First-principles data

| crystal | space group | system | functional | remark | hole mass (harmonic mean over directions) [m_e] |
|---|---|---|---|---|---|
| tantalum niobium oxide TaNbO5 | Pm | -2.25% uniaxial strain parallel to [100] | PBEsol | doubtful | 2.119 |